First-principles data

GaN/amorphous Ge$_{0.5}$Hf$_{0.5}$O$_{1.45}$N$_{0.36}$ interface
functional: r2SCAN
remark: a learned potential made the glass
mass density of the insulator: 6.489 g cm⁻³
ε$_{∞}$ of the gate dielectric: 3.763

4H-SiC/amorphous GaNdO$_{3}$ interface
functional: r2SCAN
remark: a learned potential made the glass
mass density of the insulator: 6.000 g cm⁻³
ε$_{∞}$ of the gate dielectric: 3.758